KBaRuF$_{6}$ (space group I$\bar{4}$); r²SCAN (remark: the magnetic order is undecided); net spin moment 0.00 μB per atom
PtO(SeO$_{4}$) (space group P2$_{1}$2$_{1}$2$_{1}$); r2SCAN+rVV10; net spin moment 0.00 μB per atom
RbNdTa2O6 (space group Cm); r²SCAN (remark: 4f moments left out); net spin moment 0.01 μB per atom
CuMnSBr (space group Pmn21); r2SCAN+U+rVV10; net spin moment 0.00 μB per atom